* monoclinic RbCoMn3O8 (Cm, monoclinic): r2SCAN+rVV10 magnetic moment 0.00 μB/atom
* hexagonal LiSr2AuP2 (P-6m2, hexagonal): r2SCAN+rVV10 magnetic moment 0.00 μB/atom
* ZrCu2P2 (P-3m1): r2SCAN+rVV10 magnetic moment 0.00 μB/atom
* tetragonal KMn2AsS (I4mm, tetragonal): r2SCAN+rVV10 magnetic moment 0.00 μB/atom
* orthorhombic Au6SBr2 (Pmm2, orthorhombic): r2SCAN+rVV10 magnetic moment 0.00 μB/atom
* rhombohedral RuMoCl6 (R32, rhombohedral): r2SCAN+U+rVV10 magnetic moment 0.25 μB/atom
* TbPt2Al (Pnma): DFT-PBE (remark: 4f moments left out) magnetic moment 0.00 μB/atom
* SrCaTi2N4 (P4/nmm): DFT (r2SCAN) magnetic moment 0.00 μB/atom
* Mo5Ge3 (I4/mcm): DFT (r2SCAN) magnetic moment 0.00 μB/atom
* MgSiSe3 (I-42d): r2SCAN+rVV10 magnetic moment 0.00 μB/atom
* trigonal KNb2CTe2 (P-3m1, trigonal): DFT (r2SCAN) magnetic moment 0.00 μB/atom
* orthorhombic NaCo2ScO6 (Pmc21, orthorhombic): DFT (r2SCAN) magnetic moment 0.20 μB/atom
* monoclinic lithium magnesium orthosilicate (P2/m, monoclinic): DFT (r2SCAN) magnetic moment 0.00 μB/atom
* FeCo3P2 (Pmn21): DFT (r2SCAN) magnetic moment 0.00 μB/atom
* NaGd(CO3)2 (Pmc21): DFT (r2SCAN) (remark: the magnetic order is undecided) magnetic moment 0.00 μB/atom
* MoFeP (Pnma): DFT (r2SCAN) magnetic moment 0.00 μB/atom